First-principles data

β-Si₃N₄(0001) surface with 6.0 NH₂ and 6.0 NH groups per nm², C atom (in C2H7GaN; bonded to 2 H, C and Ga) of the adsorbed product of the step N-GaEt2* + NH3 → N-GaEt(NH2)* + C2H6 (earlier: GaEt3 binds at N-H and loses Et as C2H6), coverage 0.67 per nm² | PBEsol ΔSCF on r²SCAN+rVV10 geometries (remark: its lab check passed, but had no case like this; the product may have lower forms) | BE(C 1s) relative to E_vac of the surface prior to adsorption (single-line experimental calibration) 288.07 eV
InGaZnO4 [P2/m], Se on O's site, Ga and Zn ordered in rows, charge +3, spin 1/2, on the O site with 1 Ga and 3 In at a mean 2.15 Å, about C1 symmetry, nucleus: Zn with 4 O at 1.94 to 2.15 Å, 2.92 Å from the atom with the most spin | hybrid DFT (HSE06) (remark: this charge is never the stable one; the isotropic part lacks core polarization) | smallest-magnitude principal value of the ⁶⁷Zn hyperfine tensor -4.98 MHz | zinc-67 hyperfine interaction along the principal axis of intermediate coupling strength -5.80 MHz | largest-magnitude principal value of the ⁶⁷Zn hyperfine tensor -6.18 MHz
orthorhombic nickel monosilicide [No. 62], unsupported (010) film with a thickness of 1.17 nm, made, 7 atomic layers, with 3.5 F atoms/nm² adsorbed in an ordered layer on the top face, 300 K, current along [001] | RPBE on rescaled r²SCAN geometries (remark: not checked against measurements) | ballistic conductance normalised to width 6.14 G₀/nm | ballistic conductance per unit cross-sectional area 0.401 ×10¹⁵ S/m² | conductance per unit cross section relative to bulk in the ballistic limit 0.819 | conductivity normalised by its bulk value at the same constant τ 0.509 | ballistic conductance ratio G/G_clean (same crystallographic direction) 0.903
hexagonal lutetium rhodium boride LuRh₃B₂ [No. 191], (10-11) top surface, current along [-12-10], single crystal with fully diffuse surfaces | r²SCAN + a Boltzmann size-effect model (remark: not checked against measurements; its bulk resistivity comes from a calculation that missed its lab check) | 295 K resistivity of a square nanowire, 5 nm × 5 nm cross-section 178 μΩ cm | 295 K resistivity of a square nanowire, 10 nm × 10 nm cross-section 132 μΩ cm | 295 K resistivity of a square nanowire, 20 nm × 20 nm cross-section 110 μΩ cm
SiCl₄(ads) on clean Ta(110), coverage 0.81 per nm², reacted: split into SiCl (on Ta) and 3 × Cl (on Ta), 3 Si-Cl bonds opened | rev-vdW-DF2 (remark: the same calculation in r2SCAN+rVV10 missed its lab check; other products may be lower) | E_ads for reactive adsorption from the gas phase (negative if exothermic) -6.53 eV
the reaction Al(acac)Cl2* → Al(acac)Cl* + Cl* on Al/Sc-terminated Al3Sc(111), acac: acetylacetonate | RPBE//rev-vdW-DF2 (remark: this method puts whole depositions too far uphill) | reaction energy for separately adsorbed reactants and products -0.17 eV
free-standing (101) slab of tetragonal (P42/nmc) ZrO₂ with 5 cation layers, indexed on a 3.6 × 3.6 × 5.2 Å cell, with 3 HCl taken up on each face per 45 Å² cell | r²SCAN+rVV10 (remark: not checked against measurements; sensitive to the arrangement of H; the k-mesh can miss a band edge) | mean electron affinity χ of the two faces, referenced to the bulk conduction band minimum 3.88 eV
bare TiN(100), surface Ti atom (bonded to 5 N, and to F of the adsorbate; level with the adsorbate-free surface's top heavy atom; one of 4 alike) beside the adsorbed product of the step MoF6 → MoF5* + F*, coverage 0.86 per nm² | PBEsol ΔSCF on r²SCAN+rVV10 geometries (remark: its lab check passed, but had no case like this; the program warned about the relaxation's electronic state; may be in another magnetic state; the product may have lower forms; may include a change of magnetic state) | titanium 2p3/2 core-electron binding energy shift (ΔCEBE) from the same level in the substrate -0.10 eV
isolated neutral Co–As diatomic system, lowest electronic state found, spin-unrestricted | scalar-relativistic r²SCAN | ⟨S²⟩ at 0.25 Å 2.00 | ⟨S²⟩ at 0.3 Å 2.00 | ⟨S²⟩ at 0.35 Å 2.01 | ⟨S²⟩ at 0.4 Å 2.00 | ⟨S²⟩ at 0.45 Å 2.01 | ⟨S²⟩ at 0.5 Å 2.01
butanal adsorbed on 4H-SiC(0001), with one OH on each top Si atom, coverage 1.02 per nm², intact | r²SCAN+rVV10 (remark: not checked against measurements; an idealized termination) | energy of adsorption, negative when adsorption is favorable -0.50 eV
hexagonal molybdenum monophosphide [No. 187], freestanding 0.48-nm-diameter nanowire oriented along the [0001] direction, 4 atoms per repeat, as Mo2P2, 300 K, current along the wire | DFT (r2SCAN) (remark: not checked against measurements; partly reconstructed from the ideal cut) | ballistic conductance Gb with EF shifted by -0.2 eV 0.131 G₀ | ballistic conductance Gb with EF shifted by -0.1 eV 0.0029 G₀ | ballistic conductance Gb with EF shifted by +0.1 eV 0.0014 G₀ | ballistic conductance Gb with EF shifted by +0.2 eV 0.0656 G₀
amorphous In-Ga-Zn oxide (In:Ga:Zn = 2:2:1), Ga atom (bonded to 5 O at 1.89 to 1.97 Å), defect-free, quenched sample 2 | r²SCAN with semicore states (remark: such values missed their lab check; a learned potential made the glass) | ⁷¹Ga C_Q -16.1 MHz
isolated neutral He–S diatomic system, lowest electronic state found, positive if the S end is positive | scalar-relativistic r²SCAN | dipole moment μ at an interatomic distance of 0.25 Å -0.53 D | dipole moment μ at an interatomic distance of 0.3 Å -0.38 D | dipole moment μ at an interatomic distance of 0.35 Å -0.42 D | dipole moment μ at an interatomic distance of 0.4 Å -0.54 D | dipole moment μ at an interatomic distance of 0.45 Å -0.65 D | dipole moment μ at an interatomic distance of 0.5 Å -0.76 D
amorphous HfO2 with 6.7 F per nm², reaction Hf(CH3)3* + F* + CH4(g) → Hf(CH3)4* + HF(g) at a top Hf atom (originally bonded to 5 F and 1 O), 1.19 nm² cell | RPBE//r²SCAN+rVV10 (remark: not checked against measurements; a state may be metastable; one patch of a glass that a learned potential made; the surface is metastable, as it has a lower form) | ΔE_rxn for the ligand-uptake step 3.40 eV
tetragonal lutetium nickel silicide LuNi₂Si₂ [No. 139], averaged over orientations, single crystal with fully diffuse surfaces | r²SCAN + spin-orbit coupling + a Boltzmann size-effect model (remark: not checked against measurements; its bulk resistivity comes from a calculation that missed its lab check) | thin-film resistivity at 295 K and 5 nm thickness 28.4 μΩ cm | thin-film resistivity at 295 K and 10 nm thickness 23.1 μΩ cm | thin-film resistivity at 295 K and 20 nm thickness 20.3 μΩ cm | thin-film resistivity at 295 K and 50 nm thickness 18.8 μΩ cm
amorphous In-Ga-Zn-O (In:Ga:Zn = 3:1:2), O atom (bonded to 2 In, 1 Ga and 1 Zn; to 1 In, 1 Ga and 1 Zn without the defect; 2.64 Å from the defect) at interstitial H (charge -1; as H on metal; nearest metals Ga at 1.6 Å, In at 2.2 Å, Zn at 3.2 Å, Zn at 3.3 Å and Zn at 3.3 Å) | LAK on r²SCAN geometries (remark: such values missed their lab check; a learned potential made the glass; usually not the lowest form at this charge) | C_Q(¹⁷O) 1.42 MHz
Os [P63/mmc], Mo on Os's site at the I2 stacking fault on (0001) | DFT (r2SCAN) | Q_Bader(Mo), site nearest the fault plane 0.96 e | distance between molybdenum and its closest atom, for Mo on the site nearest the fault plane 2.685 Å | Q_Bader(Mo), far from the fault 0.98 e | Mo nearest-neighbour distance far from the fault plane 2.681 Å | relaxation volume Ω_rel in the bulk-like region distant from the fault 1.4 Å3
isolated neutral V–Ta diatomic system, lowest electronic state found, head-on collision, by centre-of-mass energy | scalar-relativistic PBE0 (remark: not checked against measurements; lacks spin-orbit coupling, which matters here) | distance of closest approach at 1 eV 1.629 Å | distance of closest approach at 3 eV 1.557 Å | distance of closest approach at 10 eV 1.425 Å | distance of closest approach at 30 eV 1.255 Å | distance of closest approach at 100 eV 1.036 Å
amorphous Al₂O₃ with 7.2 OH/nm², reaction O-H* + MoO2Br2 → O-MoO2Br* + HBr at a full inhibitor layer of (dimethylamino)trimethylsilane (bound by SiMe3(NMe2) + H* → SiC3H9* + C2H7N; 2.7 per nm²), less one molecule per cell,, 1.11 nm² cell, gas at 10 Pa | transition-state theory on r²SCAN+rVV10 (remark: not checked against measurements; one patch of a glass that a learned potential made; the slab has a lower form; with estimated vibrations) | log10(r_net / s⁻¹) per site at 250 °C, competing reactions neglected 4.1 | log10(r_net / s⁻¹) per site at 400 °C, competing reactions neglected 4.0 | log10(r_net / s⁻¹) per site at 550 °C, competing reactions neglected 3.8
reactant complex of the gas-phase reaction Mo(MeCp)(CO)(NO) + Si(NH2)4 → MoH(NHSi(NH2)3)(MeCp)(CO)(NO), singlet; second reactant: a molecular model of an amino group; surface modeled: silicon nitride | PW6B95-D3(BJ)//ωB97X-D3(BJ) (remark: not checked against measurements) | enthalpy relative to the separated reactants at 298 K -152.2 kJ/mol
the reaction ring-C6* → chain-C6* on Ni-terminated δ-Ni2Si(100) (axes b < a < c), chain-C6: a chain of bare carbon atoms, ring-C6: a ring of bare carbon atoms | rev-vdW-DF2 | breaking C–C bond length in the transition state 2.04 Å | rigid-slab imaginary frequency at the first-order saddle point, given as a positive number 390 cm⁻¹ | Q_ads^TS (Bader, net) -2.19 e | E_ZPE(TS) − E_ZPE(IS) -0.03 eV
reaction Ir(acac)3(g) + Al(C2H5)3(g) → IrAl(s) + 3 CH2CCHCCH(g) + 3 C2H4(g) + 6 H2O(g), acac: acetylacetonate | RPBE//rev-vdW-DF2 (remark: this method missed its lab check, putting depositions too far uphill) | ΔEel for the reaction 9.20 eV | reaction free energy ΔG(T = 200 °C, pi = 1 bar for each gas) 0.53 eV | reaction free energy ΔG(T = 300 °C, pi = 1 bar for each gas) -1.11 eV | reaction free energy ΔG(T = 400 °C, pi = 1 bar for each gas) -2.73 eV
dissociation of adsorbed OH into adsorbed H and O on Al-terminated RuAl(100) | optB88-vdW//rev-vdW-DF2 (remark: not checked against measurements) | reaction energy for separately adsorbed reactants and products -0.07 eV
the reaction CH3C(CH2)NCCHN* → CH3C(CH)NCCHN* + H* on Co/Si-terminated CoSi(100) | rev-vdW-DF2 | dTS(C-H), breaking bond 1.70 Å | rigid-slab imaginary frequency at the first-order saddle point, given as a positive number 580 cm⁻¹ | Q_ads^TS (Bader, net) -1.94 e | E_ZPE(TS) − E_ZPE(IS) -0.15 eV
bare Cu(111), reaction AcOH → C2H3O2* + H* (by C-H scission; AcOH = acetic acid), 0.88 nm² cell | RPBE//r²SCAN+rVV10 (remark: not checked against measurements) | reaction energy with the products still adsorbed, referenced to the separated reactants 1.26 eV
reaction Ti(CH3NCH2)(N(CH3)2)3* → Ti(N(CH3)2)3* + CH3NCH2* on Si-terminated C54-TiSi2(111) | rev-vdW-DF2 (remark: this method missed its lab check; the surface itself rearranges) | activation barrier relative to the adsorbed reactant 1.03 eV
rhombohedral calcium palladium germanide Ca₂Pd₃Ge [No. 166], r2SCAN structure | LAK + Boltzmann transport with a constant relaxation time (remark: the same calculation in r2SCAN missed its lab check on Hall coefficients for a constant mean free path; a component's sign depends on the scattering that is assumed) | ordinary Hall coefficient for B ∥ a and ωcτ ≪ 1 at 295 K (RH < 0 for electrons) -1.78 ×10⁻¹⁰ m³/C | RH (ordinary, B → 0, B ∥ c, T = 295 K, negative if electron-like) -1.09 ×10⁻¹⁰ m³/C | directionally averaged low-field Hall coefficient R0 at T = 295 K -1.55 ×10⁻¹⁰ m³/C
SiHI₃_ads → SiI₃_ads + H_ads on silicon-terminated NbSi₂(101̄2) | harmonic transition-state theory on optB88-vdW//rev-vdW-DF2 (remark: the same calculation in rev-vdW-DF2 missed its lab check on barriers; an adsorbate has partly split; the path may rise further; only an estimate, as no saddle converged) | log10 of the forward rate constant in s⁻¹ at 200 °C 9.7 | log10 of the forward rate constant in s⁻¹ at 300 °C 10.2 | log10 of the forward rate constant in s⁻¹ at 400 °C 10.6
indium monophosphide, Mn(In), charge -1, 5 unpaired electrons | DFT-PBEsol | diagonal element of the isotropic on-site force-constant matrix of Mn 7.4 eV/Å²
reaction Ru(dmpd)2(g) + 28 H2O(g) → Ru(s) + 14 CO2(g) + 39 H2(g), dmpd: 2,4-dimethylpentadienyl | ωB97M(2) with measured sublimation enthalpies (remark: the same calculation in ωB97M-V missed its lab check) | heat of reaction at 298 K (ΔH) 11.84 eV
beta-Ga2O3 [C2/m], Sn on Ga's site next to a vacancy of Ga, charge -2, on the Ga site with 4 O at 1.84 to 1.87 Å, atom: O with 2 Ga at 1.83 to 1.93 Å and 1 Sn at 2.06 Å, 1.9 Å from the defect | PBEsol ΔSCF on r²SCAN geometries (remark: such values missed their lab check) | O 1s core-level shift relative to the same site in the perfect crystal -0.98 eV | O 1s core-level shift with respect to the site-averaged pristine bulk value -0.87 eV
amorphous SiO₂ with 4.1 OH/nm², reaction [C2H3O2]* + Mo(PhEt)2 → [C2H3O2]Mo(PhEt)* + PhEt (Mo(PhEt)2 = bis(ethylbenzene)molybdenum) at a full inhibitor layer of acetic acid (bound by AcOH + OH* → C2H3O2* + H2O; 3.4 per nm²), less one molecule per cell,, 1.45 nm² cell | optB88-vdW//r²SCAN+rVV10 (remark: not checked against measurements; from a constrained structure, not a true saddle; one patch of a glass that a learned potential made; the constraint may raise the top; the products lie above the transition state; the slab has a lower form) | saddle-point energy relative to the isolated reactants 0.52 eV